| crystal | space group | method | Ag<sub>2</sub>CdSnS<sub>2</sub>Se<sub>2</sub>–Ag<sub>2</sub>HgSnS<sub>2</sub>Se<sub>2</sub> mixing energy (C2 endmembers as reference) [meV/atom] |
|---|---|---|---|
| Ag4CdHgSn2S4Se4 | P1 | PET-MAD-S 1.6 (machine-learned potential) | 0.087 |